DFT results

formula & symmetry & case & method & result \\
\hline
tetragonal NaF$_{5}$ & I4$_{1}$/amd, no. 141 & - & PET-MAD-S 1.6 (machine-learned potential) & lowest zone-center optical phonon frequency (negative if imaginary) -329.3 cm-1 \\
orthorhombic Ba$_{6}$HfSn$_{3}$O$_{14}$ & Amm2, no. 38 & - & MACE-MPA-0+D3(BJ) (machine-learned potential) & lowest zone-center optical phonon frequency (negative if imaginary) 66.15 cm-1 \\
orthorhombic SnSi$_{5}$ & C222, no. 21 & - & MACE-MPA-0 (machine-learned potential) & lowest zone-center optical phonon frequency (negative if imaginary) 81.10 cm-1 \\
tetragonal YPt$_{2}$Ge$_{2}$ & P4/nmm, no. 129 & P = 12 GPa & CHGNet 0.3.0 (machine-learned potential) & lowest zone-center optical phonon frequency (negative if imaginary) 25.16 cm-1 \\
cubic Y$_{3}$FeIn & Pm$\bar{3}$m, no. 221 & - & r2SCAN & lowest zone-center optical phonon frequency (negative if imaginary) 62.17 cm-1 \\
ZrNbSiGe & Pmmm & - & MACE-MPA-0 (machine-learned potential) & lowest zone-center optical phonon frequency (negative if imaginary) -60.77 cm-1 \\
hexagonal TaNi$_{7}$ & P$\bar{6}$m2, no. 187 & - & r2SCAN & lowest zone-center optical phonon frequency (negative if imaginary) 106.5 cm-1 \\
tetragonal ScCu$_{2}$Zn & P4/mmm, no. 123 & - & HSE06 & lowest zone-center optical phonon frequency (negative if imaginary) 131.7 cm-1 \\
monoclinic Ag$_{8}$Sn$_{3}$ & C2/m, no. 12 & - & r2SCAN & lowest zone-center optical phonon frequency (negative if imaginary) 41.57 cm-1 \\
cubic FeCo$_{4}$Pt & F$\bar{4}$3m, no. 216 & - & PBEsol & lowest zone-center optical phonon frequency (negative if imaginary) 59.06 cm-1 \\
ZnGeSi2N4 & I-4, tetragonal & - & PET-OMat-S (machine-learned potential) & lowest zone-center optical phonon frequency (negative if imaginary) 152.1 cm-1 \\
tetragonal Sc$_{2}$ZrIn & P4/mmm, no. 123 & - & PET-OMat-S (machine-learned potential) & lowest zone-center optical phonon frequency (negative if imaginary) 105.8 cm-1 \\
TiV5Mo2 & I4/mmm & - & PBEsol & lowest zone-center optical phonon frequency (negative if imaginary) 148.7 cm-1 \\
hexagonal Hf$_{6}$HgBi$_{2}$ & P$\bar{6}$2m, no. 189 & - & PBEsol & lowest zone-center optical phonon frequency (negative if imaginary) 63.79 cm-1 \\
rhombohedral Pb$_{2}$Sn$_{2}$MgSe$_{5}$ & R3m, no. 160 & - & PET-OMat-S (machine-learned potential) & lowest zone-center optical phonon frequency (negative if imaginary) 31.27 cm-1 \\
Ge2Nb2O7 & C2/m & - & MACE-MPA-0 (machine-learned potential) & lowest zone-center optical phonon frequency (negative if imaginary) -111.8 cm-1 \\
triclinic NaC$_{9}$H$_{7}$O$_{7}$ & P$\bar{1}$, no. 2 & -0.5% axial strain in the [001] direction & PBEsol & lowest zone-center optical phonon frequency (negative if imaginary) 54.58 cm-1; average high-frequency dielectric constant 2.694; mean long-wavelength refractive index 1.641 \\
rhombohedral NiAgPt$_{5}$ & R3m, no. 160 & - & PET-OMat-S (machine-learned potential) & lowest zone-center optical phonon frequency (negative if imaginary) 26.20 cm-1 \\
Na4SrCO & P-6m2 & - & MACE-MPA-0 (machine-learned potential) & lowest zone-center optical phonon frequency (negative if imaginary) -104.3 cm-1 \\
tetragonal ordered CsBaP$_{0.5}$As$_{0.5}$ & P4mm, no. 99 & - & PBEsol & lowest zone-center optical phonon frequency (negative if imaginary) 20.42 cm-1 \\
orthorhombic IrMoO$_{5}$ & Pmma, no. 51 & - & PBEsol & lowest zone-center optical phonon frequency (negative if imaginary) 98.62 cm-1 \\
cubic TaCoSi & F$\bar{4}$3m, no. 216 & - & LDA & lowest zone-center optical phonon frequency (negative if imaginary) 275.6 cm-1 \\
tetragonal VSiP & P4/nmm, no. 129 & - & GAM & lowest zone-center optical phonon frequency (negative if imaginary) 157.5 cm-1 \\
triclinic C$_{30}$H$_{32}$N$_{2}$O$_{2}$ & P$\bar{1}$, no. 2 & P = 4 GPa & r2SCAN+D3(BJ) & lowest zone-center optical phonon frequency (negative if imaginary) 70.84 cm-1 \\